Lu2GaAlO6 (P21/c, No. 14) was studied in r²SCAN+U ΔSCF, scaled to measurement, where its E_abs(Eu²⁺, lowest 4f→5d) equals 3.07 eV and its energy of the radiative 5d → 4f transition of divalent europium equals 2.36 eV.